The ligand transfer F* + Al(CH3)3 → CH3* + AlF(CH3)2, which hands CH3 to a top Hf atom (originally bonded to 5 F and 3 O; already with 2 CH3 in place of as many F) on fluorinated monoclinic HfO2(-111), with 18.3 F per nm² (1.31 nm² cell) was studied in r2SCAN+rVV10 (remark: the saddle covers only part of the step; the starting surface has a lower form; the surface is metastable, as it has a lower form), where its transition-state Bader charge of the reacting F atom equals -0.82 e, its transition-state Bader charge of the reacting Al atom equals 2.41 e and its transition-state Bader charge of the reacting C atom equals -0.72 e.